First-principles data

* excess Rh atom in non-crystalline La2Si2O7, charge +1, mean over cells: r2SCAN meta-GGA (remark: not checked against measurements; a learned potential made the glass) energy barrier to migrate 10 Å from the most stable site 2.41 eV
* the aqueous cleavage of the Ge-Ge bond of Ge(GeH3)2(OH)-GeH3 (a cluster model of germanium) by NH2O⁻, 3 further explicit waters, etchant at 1 mol/L, associative path: LC-ωPBE-D3(BJ)/SMD//B3LYP-D4 (remark: this method missed its lab check; ωB97M-V's barriers for Ge and SiGe are far above those from measured etch rates) Gibbs free energy of activation ΔG‡ at 25 °C for the greatest climb from the reactants or any previously reached minimum 89.6 kJ/mol, log10(k_Eyring/s⁻¹) per bond at 25 °C with 1 mol/L etchant -2.9
* AlH(CH3)2 adsorbed on Al/Sc-terminated Al3Sc(111) precovered with 2.5 acac per nm², 2.03 nm² cell, acac: acetylacetonate: optB88-vdW//rev-vdW-DF2 (remark: the same calculation in rev-vdW-DF2 missed its lab check on clean surfaces) energy of adsorption (negative = exothermic) -1.44 eV
* Si(100)-(2×1), with one H on each dimer atom, band of the symmetric C-H stretch of CH2 bonded to C and N (3 modes per cell) at the reacting site after the step Si-H* + Hf(NEt2)4 → Si-Hf(NEt2)3* + HNEt2, 1.2 nm² cell: r²SCAN+rVV10 (remark: the product may have lower forms) average bond length for the stretching mode 1.104 angstrom, axial component of the bond's Cartesian interatomic force constant 26.7 eV/Å²